Calculated properties

Ga2O3(100) [C2/m]/InP(110) [F-43m] stack, fit 2 by r2SCAN+rVV10 with HSE06 band edges → band offset VBM(Ga2O3) − VBM(InP) -2.39 eV, band offset CBM(Ga2O3) − CBM(InP) 0.391 eV